When σ-nickel pyrophosphate (T = 300 K) is calculated with r²SCAN+U, the wavenumber below which vibrational modes carry 50% of the heat current is 70 cm⁻¹ and the wavenumber below which vibrational modes carry 90% of the heat current is 209 cm⁻¹.
We ran r²SCAN+rVV10 on Ba4SiP4 [P-43n] (T = 600 K) and found that its Λ_median of heat-carrying phonons is 44 nm, its median group velocity vg of the heat carriers is 2.1 km s⁻¹ and its τ_median of heat-conducting phonons is 20 ps.